formula, symmetry, functional, calculated least direct gap [eV], calculated band gap with spin-orbit coupling [eV]
NaCuHf₂Se₅, Cmcm, HSE06 hybrid DFT, 1.25, 1.11